{"compound": "Mn2RuGe (manganese ruthenium germanide)", "space_group": "#216", "method": "rev-vdW-DF2", "remark": "doubtful: the average over energy may be far from the value at the Fermi level itself, and can even change the other way", "spin polarization near EF [%]": 73.08}
{"compound": "rock-salt CaSe", "system": "(110)-oriented surface, thickness t = 8.4 Å", "method": "GGA-PBEsol", "specific surface energy [J m⁻²]": 0.85}